Computed values

* N1 Nb1 (P-6m2, hexagonal), V_Nb–O complex, O coordinated by 2 Nb and 4 N: r²SCAN lowest of the three local vibrational mode energies of O (host atoms fixed) 49 meV, energy quantum of the second-highest of the three localised oxygen vibrations with the host held fixed 71 meV, highest vibrational mode energy ħω of O (host atoms fixed) 88 meV